rhombohedral C<sub>2</sub>MoV [R-3m]; AM05; density of states within about 0.2 eV of the Fermi level: 0.555 states/eV per atom; mean Fermi velocity: 5.171 10⁵ m/s
hexagonal CGeW<sub>2</sub> [P6<sub>3</sub>/mmc]; rVV10; density of states within about 0.2 eV of the Fermi level: 0.474 states/eV per atom
CsKFe4As4 [Cmmm], -2.25% uniaxial strain along [100]; RPBE; density of states within about 0.2 eV of the Fermi level: 0.752 states/eV per atom; spin polarisation near the Fermi level: -61.17 %; largest spin moment on one atom: 1.013 μB
Mg3Pb [P63/mmc], on the lattice of Mg3Ge; SCAN; density of states within about 0.2 eV of the Fermi level: 0.313 states/eV per atom
marcasite-type cobalt diantimonide, ε_[010] = +1%, uniaxial; DFT-PBEsol; density of states within about 0.2 eV of the Fermi level: 0.311 states/eV per atom; energy relative to the unstrained cell: 1.407 meV/atom; uniaxial stress, positive in tension: 2.330 GPa
tetragonal Co<sub>2</sub>Pb<sub>2</sub>Y [I4/mmm]; RPBE; density of states within about 0.2 eV of the Fermi level: 0.850 states/eV per atom; spin polarisation near the Fermi level: -0.87 %; largest spin moment on one atom: 0.739 μB
V3Mn3Pb2 [Pm]; DFT-r2SCAN (remark: doubtful); density of states within about 0.2 eV of the Fermi level: 0.641 states/eV per atom; spin polarisation near the Fermi level: -5.21 %; largest spin moment on one atom: 3.098 μB
δ-AuSn [P6<sub>3</sub>/mmc]; PBE+D3(BJ); density of states within about 0.2 eV of the Fermi level: 0.324 states/eV per atom; mean Fermi velocity: 11.39 10⁵ m/s
tetragonal Ag<sub>3</sub>Pd<sub>3</sub>Sb<sub>2</sub> [I-4m2]; AM05; density of states within about 0.2 eV of the Fermi level: 0.491 states/eV per atom
tetragonal AlNbRu<sub>2</sub> [P4/mmm], strained +4.5% in shear between [110] and [001]; LDA (VWN); density of states within about 0.2 eV of the Fermi level: 0.319 states/eV per atom; mean Fermi velocity: 4.383 10⁵ m/s
TaN [P63/mmc], -1% biaxial strain in the (11-20) plane; DFT (LDA); density of states within about 0.2 eV of the Fermi level: 0.169 states/eV per atom; mean Fermi velocity: 4.346 10⁵ m/s
NiCo2SiGe [P-6m2], +3% biaxial strain in the (0001) plane; DFT-PBE; density of states within about 0.2 eV of the Fermi level: 1.073 states/eV per atom; energy relative to the unstrained cell: 26.34 meV/atom; mean in-plane stress, positive in tension: 10.62 GPa
SnSi3Ge4 [Cm]; DFT-PBEsol; density of states within about 0.2 eV of the Fermi level: 0.061 states/eV per atom
trigonal GaGe<sub>2</sub>SbTe<sub>5</sub> [P3m1], at 2 GPa; DFT (LDA); density of states within about 0.2 eV of the Fermi level: 0.256 states/eV per atom
hexagonal palladium silicide [P6<sub>3</sub>/mmc], at 10 GPa; DFT-r2SCAN; density of states within about 0.2 eV of the Fermi level: 0.406 states/eV per atom
orthorhombic C<sub>4</sub>LiPb<sub>2</sub> [Amm2]; DFT-PBEsol; density of states within about 0.2 eV of the Fermi level: 0.330 states/eV per atom
orthorhombic NbOS [Cmmm], at 9 GPa; DFT-r2SCAN; density of states within about 0.2 eV of the Fermi level: 0.450 states/eV per atom
SnSi7 [P3m1]; WC; density of states within about 0.2 eV of the Fermi level: 0.098 states/eV per atom
monoclinic PtTe<sub>4</sub>Ti [P2/m]; DFT (LDA); density of states within about 0.2 eV of the Fermi level: 0.609 states/eV per atom; largest spin moment on one atom: 0.000 μB
Ta2Nb2CN3 [I4/mmm], at 2.5 GPa; DFT-r2SCAN; density of states within about 0.2 eV of the Fermi level: 0.446 states/eV per atom
ruthenium metal; optB88-vdW; density of states within about 0.2 eV of the Fermi level: 0.826 states/eV per atom; mean Fermi velocity: 6.733 10⁵ m/s
AuCuBi [P4/nmm]; WC; density of states within about 0.2 eV of the Fermi level: 0.366 states/eV per atom
SrCaVO4 [I4mm]; DFT-PBEsol; density of states within about 0.2 eV of the Fermi level: 0.321 states/eV per atom; spin polarisation near the Fermi level: 82.52 %; largest spin moment on one atom: 0.764 μB
orthorhombic ordered Sn<sub>0.5</sub>Ge<sub>0.5</sub> [Pmma]; PW91 (remark: doubtful); density of states within about 0.2 eV of the Fermi level: 0.114 states/eV per atom
rhombohedral gallium antimonide [R-3m]; DFT-PBE; density of states within about 0.2 eV of the Fermi level: 0.510 states/eV per atom; mean Fermi velocity: 12.89 10⁵ m/s
TaZn2 [Fd-3m], on the lattice of MgZn2; WC; density of states within about 0.2 eV of the Fermi level: 0.460 states/eV per atom
orthorhombic ordered AlTe<sub>0.5</sub>S<sub>0.5</sub> [Fmmm]; SCAN; density of states within about 0.2 eV of the Fermi level: 0.108 states/eV per atom
hexagonal niobium phosphide [P6<sub>3</sub>/mmc]; DFT-PBE; density of states within about 0.2 eV of the Fermi level: 0.439 states/eV per atom
TaNbC2 [P4/mmm], +0.75% uniaxial strain along [110]; DFT-r2SCAN; density of states within about 0.2 eV of the Fermi level: 0.323 states/eV per atom; mean Fermi velocity: 8.983 10⁵ m/s; energy relative to the unstrained cell: 0.970 meV/atom; uniaxial stress, positive in tension: 3.939 GPa
tetragonal gallium bismuthide [P4/mmm]; DFT-PBEsol; density of states within about 0.2 eV of the Fermi level: 0.473 states/eV per atom; mean Fermi velocity: 11.61 10⁵ m/s
orthorhombic CoFe<sub>4</sub> [Fmmm], ε_[010] = +1%, uniaxial; DFT-PBE; density of states within about 0.2 eV of the Fermi level: 0.809 states/eV per atom; spin polarisation near the Fermi level: 1.01 %; largest spin moment on one atom: 2.509 μB; energy relative to the unstrained cell: 0.733 meV/atom; uniaxial stress, positive in tension: 2.224 GPa
trigonal NbReSSe<sub>3</sub> [P3m1]; DFT (LDA); density of states within about 0.2 eV of the Fermi level: 0.766 states/eV per atom; largest spin moment on one atom: 0.000 μB